monoclinic HfO2 (P21/c), Ti on Hf's site next to interstitial Li, charge -1, spin 1, about C1 symmetry, nucleus: O with 3 Hf at 2.09 to 2.21 Å and 1 Ti at 2.16 Å, 2.16 Å from the atom with the most spin by r2SCAN on HSE06 geometries => ¹⁷O quadrupolar coupling constant CQ 0.40 MHz, spin density integrated over the atom's Voronoi cell 0.054 electrons
alpha-Al2O3, (Zr_Al–C_Al) defect complex, charge +1, spin 1/2, about C3 symmetry, nucleus: O with 1 C at 1.39 Å and 3 Al at 1.96 to 2.21 Å, 1.39 Å from the atom with the most spin, mean of 3 alike by r2SCAN on HSE06 geometries (remark: this charge is never the stable one) => ¹⁷O quadrupolar coupling constant CQ -9.24 MHz, spin density integrated over the atom's Voronoi cell 0.062 electrons
alpha-quartz SiO2, (S_O–F_O) defect complex, charge 0, spin 1/2, about C1 symmetry, nucleus: O with 2 Si at 1.61 Å, 5.04 Å from the atom with the most spin by r2SCAN on HSE06 geometries (remark: this charge is never the stable one) => ¹⁷O quadrupolar coupling constant CQ -5.34 MHz, spin density integrated over the atom's Voronoi cell 0.006 electrons
wurtzite ZnO (P6_3mc, #186), (Ga_Zn–Cu_Zn) defect complex, charge +1, spin 1/2, about C1 symmetry, nucleus: O with 1 Cu at 1.91 Å and 3 Zn at 1.98 to 1.99 Å, 1.91 Å from the atom with the most spin by r2SCAN on HSE06 geometries => ¹⁷O quadrupolar coupling constant CQ -2.29 MHz, spin density integrated over the atom's Voronoi cell 0.123 electrons
zircon (ZrSiO4), (Y_Zr–N_O) defect complex, charge 0, spin 1, about Cs symmetry, nucleus: O with 1 Si at 1.62 Å, 1 Zr at 2.20 Å and 1 Y at 2.27 Å, 2.7 Å from the atom with the most spin by r2SCAN on HSE06 geometries => ¹⁷O quadrupolar coupling constant CQ -2.82 MHz, spin density integrated over the atom's Voronoi cell 0.021 electrons
monoclinic ZrO2 (P2_1/c, #14), (N_O–Cl_O) defect complex, charge +1, spin 1/2, on the O site with 3 Zr at a mean 2.09 Å and the O site with 3 Zr at a mean 2.09 Å, about C1 symmetry, nucleus: O with 4 Zr at 2.19 to 2.31 Å, 2.89 Å from the atom with the most spin by r2SCAN on HSE06 geometries (remark: this charge is never the stable one) => ¹⁷O quadrupolar coupling constant CQ 0.82 MHz, spin density integrated over the atom's Voronoi cell 0.018 electrons
cubic Y2O3, Si_Y, charge +2, spin 1/2, on the Y site with 6 O at a mean 2.28 Å, about C1 symmetry, nucleus: O with 1 Si at 1.68 Å and 3 Y at 2.53 to 2.79 Å, 2.92 Å from the atom with the most spin by r2SCAN on HSE06 geometries => ¹⁷O quadrupolar coupling constant CQ -3.82 MHz, spin density integrated over the atom's Voronoi cell 0.035 electrons
HfZrO4 (Pc), Al on Zr's site next to N on O's site, polar orthorhombic phase, Hf and Zr in alternate (001) planes, charge -1, spin 1/2, on the O site with 1 Hf and 2 Zr at a mean 2.11 Å, about C1 symmetry, nucleus: O with 2 Zr at 2.02 to 2.20 Å and 1 Hf at 2.12 Å, 2.7 Å from the atom with the most spin by r2SCAN on HSE06 geometries => ¹⁷O quadrupolar coupling constant CQ 1.37 MHz, spin density integrated over the atom's Voronoi cell 0.046 electrons
β-Ga2O3, (Fe_Ga–Al_Ga) defect complex, charge +1, spin 2, on the Ga site with 6 O at a mean 2.00 Å and the Ga site with 6 O at a mean 2.00 Å, about C1 symmetry, nucleus: O with 1 Fe at 1.86 Å, 1 Ga at 1.90 Å and 1 Al at 1.99 Å, 1.86 Å from the atom with the most spin by DD-PBE0 on HSE06 geometries (remark: the ground state is unsure; the sign means little, as η is near 1) => ¹⁷O quadrupolar coupling constant CQ 5.83 MHz
rock-salt MgO, (Sc_Mg–Li_Mg) defect complex, charge +1, spin 1/2, about Cs symmetry, nucleus: O with 6 Mg at 2.08 to 2.13 Å, 2.94 Å from the atom with the most spin, mean of 2 alike by r2SCAN on HSE06 geometries (remark: HSE06, which gave the structure, may spread the hole too far) => ¹⁷O quadrupolar coupling constant CQ -0.69 MHz, spin density integrated over the atom's Voronoi cell 0.033 electrons
HfSiO4 (I4_1/amd, #141), vanadium-for-Hf substitution, charge -1, spin 1, about Cs symmetry, nucleus: O with 1 Si at 1.62 Å, 1 V at 2.01 Å and 1 Hf at 2.20 Å, 2.01 Å from the atom with the most spin by r2SCAN on HSE06 geometries => ¹⁷O quadrupolar coupling constant CQ 2.91 MHz, spin density integrated over the atom's Voronoi cell 0.031 electrons
A-type La2O3, (H_i–Ge_La) defect complex, charge +1, spin 1/2, about Cs symmetry, nucleus: O with 1 Ge at 1.93 Å and 3 La at 2.53 to 2.58 Å, 1.93 Å from the atom with the most spin, mean of 2 alike by r2SCAN on HSE06 geometries (remark: this charge is never the stable one) => ¹⁷O quadrupolar coupling constant CQ -4.53 MHz, spin density integrated over the atom's Voronoi cell 0.145 electrons
bixbyite In2O3, (Zn_In–Ga_In) defect complex, charge 0, spin 1/2, on the In site with 6 O at a mean 2.18 Å and the In site with 6 O at a mean 2.19 Å, about C1 symmetry, nucleus: O with 1 Ga at 2.12 Å and 2 In at 2.21 to 2.31 Å, with the most spin by r2SCAN on HSE06 geometries (remark: a lower, rearranged state exists) => ¹⁷O quadrupolar coupling constant CQ -11.1 MHz, spin density integrated over the atom's Voronoi cell 0.738 electrons
rutile SnO2 (P4_2/mnm, #136), Mo_Sn, charge 0, spin 1, about C2h symmetry, nucleus: O with 2 Sn at 2.05 to 2.06 Å and 1 Mo at 2.06 Å, 2.06 Å from the atom with the most spin, mean of 2 alike by r2SCAN on HSE06 geometries => ¹⁷O quadrupolar coupling constant CQ 5.35 MHz, spin density integrated over the atom's Voronoi cell 0.067 electrons
tetragonal SrTiO3 (I4/mcm, #140), (Sc_Ti–Na_Sr) defect complex, charge -1, spin 1/2, about C1 symmetry, nucleus: O with 2 Ti at 2.05 to 2.07 Å, 1 Na at 2.74 Å and 2 Sr at 2.74 to 2.81 Å, with the most spin by r2SCAN on HSE06 geometries (remark: this charge is never the stable one; some of the distortion may be the host's own) => ¹⁷O quadrupolar coupling constant CQ -9.65 MHz, spin density integrated over the atom's Voronoi cell 0.588 electrons
rutile GeO2, Zn_Ge, charge +1, spin 3/2, about C2h symmetry, nucleus: O with 2 Ge at 1.86 Å and 1 Zn at 1.95 Å, 2.84 Å from the atom with the most spin, mean of 2 alike by r2SCAN on HSE06 geometries => ¹⁷O quadrupolar coupling constant CQ 7.23 MHz, spin density integrated over the atom's Voronoi cell 0.111 electrons